According to HSE06, the Nb<sub>Mo</sub>–V<sub>Mo</sub> center in 2H-molybdenum disulfide has an E<sub>b</sub> for Nb<sub>Mo</sub><sup>-</sup> + V<sub>Mo</sub><sup>0</sup> + h⁺ -> (Nb<sub>Mo</sub>–V<sub>Mo</sub>)<sup>0</sup> (energy cost of separating the pair) of 0.43 eV, an E<sub>b</sub> for Nb<sub>Mo</sub><sup>-</sup> + V<sub>Mo</sub><sup>0</sup> -> (Nb<sub>Mo</sub>–V<sub>Mo</sub>)<sup>-</sup> (energy cost of separating the pair) of 0.31 eV and an E<sub>b</sub> for Nb<sub>Mo</sub><sup>-</sup> + V<sub>Mo</sub><sup>-</sup> -> (Nb<sub>Mo</sub>–V<sub>Mo</sub>)<sup>2-</sup> (energy cost of separating the pair) of -0.20 eV.

According to r²SCAN+U+rVV10, VInI<sub>4</sub> (C2/m, no. 12) has a net moment μ<sub>net</sub> of the free-standing layer of 2.29 μB per formula unit, a single-layer thickness (outermost atoms, center to center) of 3.45 Å, a layer strain upon isolation from the bulk of 0.0 %, an interlayer spacing in the crystal of 6.75 Å and a shortest interlayer contact distance d<sub>min</sub> of 4.19 Å.

At the PBE0 level, the In<sub>Hf</sub>–Mg<sub>Hf</sub> center in baddeleyite-type hafnium oxide (remark: the host may rearrange around In_Hf–Mg_Hf(+2); the host may rearrange around In_Hf(+1); the host may rearrange around Mg_Hf(+1)) shows an E<sub>b</sub> for In<sub>Hf</sub><sup>+</sup> + Mg<sub>Hf</sub><sup>+</sup> -> (In<sub>Hf</sub>–Mg<sub>Hf</sub>)<sup>2+</sup> (energy cost of separating the pair) of 0.70 eV.

According to r²SCAN+rVV10, a (010)-oriented surface of Bi<sub>3</sub>GeS<sub>6</sub> (Cmc2<sub>1</sub>, no. 36) (S-terminated, with 2 Bi (out of 3 Bi) and Ge beneath) has an electron work function of 3.9 eV.

At the HSE06 level, the point defect Al<sub>Ge</sub> in Zn<sub>2</sub>Ge<sub>2</sub>As<sub>3</sub>P (C2, no. 5) shows a (0/-) charge transition level above the VBM of 0.02 eV and a (0/-) charge transition level below the CBM of 1.33 eV.

According to r2SCAN, a (010)-oriented surface of Pd<sub>5</sub>Sr<sub>4</sub>P<sub>5</sub> (Cmcm, no. 63) (Pd-terminated, with P beneath) has an E<sub>surf</sub> of 0.9 J m⁻².

According to HSE06, the Hf<sub>Al</sub>–S<sub>N</sub> center in wurtzite aluminum nitride has an E<sub>b</sub> for E<sub>F</sub> at the VBM (energy cost of separating the pair) of -0.77 eV, an E<sub>b</sub> for E<sub>F</sub> at midgap (energy cost of separating the pair) of -0.77 eV, an E<sub>b</sub> for E<sub>F</sub> at the CBM (energy cost of separating the pair) of 0.90 eV and an E<sub>b</sub> for neutral defects (energy cost of separating the pair) of 1.05 eV.

At the r²SCAN+rVV10 level, IrPt<sub>2</sub>S<sub>6</sub> (C2/m, no. 12) shows a net moment μ<sub>net</sub> of the free-standing layer of 0.89 μB per formula unit, a single-layer thickness (outermost atoms, center to center) of 2.53 Å, a layer strain upon isolation from the bulk of -0.2 %, an interlayer spacing in the crystal of 5.33 Å and a shortest interlayer contact distance d<sub>min</sub> of 3.47 Å.

At the HSE06 level, N on O's site next to N on O's site in wurtzite ZnO (P63mc) shows an E<sub>b</sub> for N<sub>O</sub><sup>+</sup> + N<sub>O</sub><sup>+</sup> -> (N<sub>O</sub>–N<sub>O</sub>)<sup>2+</sup> (energy cost of separating the pair) of 3.70 eV, an E<sub>b</sub> for N<sub>O</sub><sup>-</sup> + N<sub>O</sub><sup>0</sup> -> (N<sub>O</sub>–N<sub>O</sub>)<sup>-</sup> (energy cost of separating the pair) of 0.39 eV and an E<sub>b</sub> for N<sub>O</sub><sup>-</sup> + N<sub>O</sub><sup>-</sup> -> (N<sub>O</sub>–N<sub>O</sub>)<sup>2-</sup> (energy cost of separating the pair) of -0.47 eV.

According to DD-RSH-CAM, O vacancy in Hf3GeO8 (P-43m) (site 4e at 0.7 0.7 0.7) (remark: further charges may be stable) has a (2+/0) charge transition level above the VBM of 3.69 eV and a (2+/0) charge transition level below the CBM of 3.51 eV.

According to r²SCAN+rVV10 with HSE06 band edges, the point defect V<sub>S</sub> in In<sub>2</sub>Zn<sub>3</sub>S<sub>6</sub> (P3m1, no. 156) (site 1a at 0 0 0.56, in the growth that favours it most) (remark: further charges may be stable; The perfect crystal gains by a distortion that a defect or a carrier set off in another calculation, so it is probably unstable at 0 K, and these numbers are for the undistorted form) has a defect formation energy with E<sub>F</sub> halfway between the VBM and CBM of 1.56 eV.

At the r²SCAN with HSE06 band edges level, the point defect F<sub>S</sub> in UBa<sub>2</sub>Na<sub>2</sub>O<sub>2</sub>S<sub>4</sub> (P-1, no. 2) (site 2i at 0.32 0.66 0.82, in the growth that favours it most) shows a defect formation energy with E<sub>F</sub> halfway between the VBM and CBM of 0.54 eV.

According to RPA+ on r²SCAN's orbitals, V<sub>K</sub> migration in rock-salt potassium iodide (q = -1) has a migration energy for a single jump over the shortest distance (5.02 Å) of 0.62 eV.

At the r²SCAN+rVV10 with HSE06 band edges level, the point defect Gd<sub>La</sub> in CuLa<sub>3</sub>GeSe<sub>7</sub> (P6<sub>3</sub>, no. 173) shows a non-4f unpaired-electron count for net charge +1 of 1 and a non-4f unpaired-electron count for net charge 0 of 0.00.

At the r2SCAN level, a (10-10)-oriented surface of ScAgSe<sub>2</sub> (P-3m1, no. 164) (Se-terminated, with AgSc beneath) shows a perpendicular relaxation of the outermost selenium atoms away from the slab's central plane of -0.05 Å.

According to r2SCAN, a (001)-oriented surface of Au<sub>2</sub>ThGe<sub>2</sub> (I4/mmm, no. 139) (terminated by half a plane of Au, with Ge beneath) has an electron work function of 4.1 eV.

According to r2SCAN, a (001)-oriented surface of SnInPt<sub>2</sub>Ba (P2<sub>1</sub>/m, no. 11) (terminated by half a plane of Ba, with Sn beneath) has an electron work function of 1.9 eV.

According to DD-RSH-CAM, the point defect Si<sub>Al</sub> in CuPt-ordered AlGaAs<sub>2</sub> (R3m, no. 160) has a (+/0) charge transition level above the VBM of 1.91 eV and a (+/0) charge transition level below the CBM of 0.01 eV.

According to r²SCAN+rVV10, PdTiTe4 (P2/m) has a net spin moment of 0.0 μ_B/atom.

At the r2SCAN level, a (010)-oriented surface of Hf<sub>4</sub>Ca<sub>4</sub>O<sub>11</sub> (Pm, no. 6) (Ca<sub>2</sub>O-terminated, with 2 O beneath, from the bulk band edges) shows a valence band maximum below the vacuum level of 2.9 eV.

According to r²SCAN with HSE06 band edges, the point defect V<sub>N</sub> in magnesium cyanamide (P6<sub>3</sub>/mmc, no. 194) has a ZPL energy for hole capture by the 0 charge state of 3.97 eV, a reorganisation energy λ for hole capture by a centre of charge 0 of 1.34 eV, an average phonon energy ⟨ħω⟩ for hole trapping at a defect of charge 0 of 109 meV, a HR factor S, lower limit (h⁺ capture, charge state 0) of 12.2, a ΔE<sub>b</sub> (classical, nonradiative hole capture, q = 0) of 1.29 eV and an emission peak energy for radiative hole capture in charge state 0 of 2.63 eV.

At the r²SCAN with HSE06 band edges level, Se on Sb's site in marcasite-type RuSb2 (Pnnm) (in the growth that favours it most) (remark: further charges may be stable) shows a defect formation energy with E<sub>F</sub> halfway between the VBM and CBM of 0.35 eV.

At the HSE06 level, migration of the Ti interstitial in orthorhombic disilicon dinitride oxide (q = +2, unpaired electrons: 2) (remark: this method missed its lab check) shows an E<sub>m</sub> along [0 0 1] of 0.87 eV.

At the r2SCAN level, a (21-30)-oriented surface of InCa<sub>3</sub>Na<sub>3</sub>P<sub>4</sub> (P6<sub>3</sub>mc, no. 186) (terminated by Na (out of NaCa), with Ca, Na (out of NaInP), P, P, NaCa, P, InP (out of NaInP), Ca (out of NaCa) and NaCa beneath) shows a direction-averaged surface stress (tensile positive) of -0.1 N/m.